According to DFT-r2SCAN, an O atom (bonded to 4 Zn; 3.07 Å from the defect) (the lower in shift of 2 such) at interstitial H (charge -1; as H on metal; nearest metals Zn at 1.6 Å, Zn at 1.7 Å, Zn at 2.8 Å, Zn at 3.1 Å and Zn at 3.2 Å) in amorphous gallium zinc oxide with an atomic Ga:Zn ratio of 1:5 (remark: not checked against measurements; a learned potential made the glass; usually not the lowest form at this charge; includes a lasting rearrangement of the glass; without the cell's charged background, about 0.2 eV higher per unit of positive charge; with the core hole its sign may differ) has an initial-state ΔBE(O 1s) vs. the O mean in the defect-free film of -0.27 eV and an O 1s binding energy shift without final-state effects, relative to the same atom in the absence of the defect of -0.03 eV.